Simulation summary

r2SCAN run on B2 MgSc, (110) face, 15.1 Å film finished: mean distance to the nearest neighbour = 3.089 Å, distance between the film's outermost nuclei = 13.01 Å, shortest distance between two atoms = 3.045 Å
PBEsol run on trigonal MoCrC2 in P-3m1, (10-10) face, 7.3 Å film (remark: doubtful) finished: mean distance to the nearest neighbour = 2.010 Å, distance between the film's outermost nuclei = 5.923 Å, shortest distance between two atoms = 1.935 Å
PBEsol run on tetragonal lithium calcium silicate in I-42m, (100) face, 10.0 Å film finished: mean distance to the nearest neighbour = 1.791 Å, distance between the film's outermost nuclei = 9.335 Å, shortest distance between two atoms = 1.620 Å
PBEsol run on ZnCl2 in Pna21, (100) surface, 6.4 Å film finished: mean distance to the nearest neighbour = 2.243 Å, distance between the film's outermost nuclei = 3.917 Å, shortest distance between two atoms = 2.228 Å